DFT results

When the neutral point defect Hᵢ in tetragonal Co₈Ni [I4/mmm] (Ni-rich limit, 27-atom supercell) is calculated with r2SCAN, the formation energy is 0.31 eV.
We ran PBEsol on the neutral point defect Pt_Bi in tetragonal Pt₅InBi [P4/mmm] (28-site supercell, all Δμ = 0 relative to the elemental phases) and found that its formation energy is 1.22 eV.
We ran PBEsol on the neutral point defect V_Cu (site 2 of 5) in monoclinic AuCu₇Sn₈ [P2/m] (32-site supercell, all Δμ = 0 relative to the elemental phases) and found that its formation energy is 0.42 eV.
When a neutral Mg vacancy (site 2 of 2) in MgZn2O3 [Amm2] (24-atom cell, from the pure elements) is calculated with r2SCAN+rVV10, the formation energy is 8.31 eV.
We ran r2SCAN on a neutral As vacancy (next to 2 Al and 2 In) in In3Ga2Al2As7 [I-4m2] (28-atom cell, from the pure elements) and found that its formation energy is 3.36 eV.
We ran r2SCAN on a neutral Pd vacancy (13-fold site) in Pd8Si2S [P-1] (33-atom cell, from the pure elements) and found that its formation energy is 0.97 eV.
We ran WC on the neutral point defect Ca_Ba (site 2 of 2) in tetragonal ordered Ba₀.₇₅Ca₀.₂₅F₂ [I4/mmm] (24-site supercell, all Δμ = 0 relative to the elemental phases) and found that its formation energy is 0.33 eV.
We ran MACE-MPA-0 (machine-learned potential) on the neutral point defect V_Si (site 1 of 6) in rhombohedral ordered Sn₀.₀₆₂₅Ge₀.₅₆₂₅Si₀.₃₇₅ [R3m] (48-site supercell, all Δμ = 0 relative to the elemental phases) and found that its formation energy is 2.00 eV.